Simulation summary

When C14H6K2O18Tb2 (P-1) is calculated with r2SCAN+rVV10 shifted to the HSE06 gap, the n (λ = 589 nm, E at 37° to a) is 1.63, the index of refraction at 589 nm along a principal axis tilted 20° from b is 1.72 and the refractive index at 53° from [001] at a wavelength of 589 nm is 1.84.

We ran DFT (r2SCAN) on VNi4Ru (Cmcm) and found that its Re(ε) at 633 nm is -10 and its imaginary part of the relative permittivity at 633 nm is 44.

When HfTi2N3 (Immm) is calculated with DFT (r2SCAN), the bulk modulus is 280 GPa.

We ran r2SCAN+rVV10 on (H3O)UO2(HSeO3)(SeO4) (P21/c) and found that its formation enthalpy is -1.44 eV atom⁻¹.

When Ba6PtAu (P-31c) is calculated with DFT (r2SCAN), the bulk modulus is 14 GPa.

We ran DFT (r2SCAN) on NpO(AsO4) (C2/c) and found that its arsenic electric field gradient (Vzz) is 2.68 ×10²¹ V/m², its quadrupole asymmetry parameter for arsenic is 0.92, its modulus of the arsenic nuclear quadrupole coupling e²Qq/h is 20.2 MHz and its highest As NQR frequency is 11.4 MHz.

We ran r2SCAN+rVV10 on La4PNSe2 (P2/m) and found that its interband imaginary permittivity ε″ at 3 eV is 4.2 and its interband imaginary permittivity ε″ at 5 eV is 7.2.

When Ac2WMoN6 (P4mm) is calculated with DFT (r2SCAN), the volume per atom is 13.7 Å³/atom.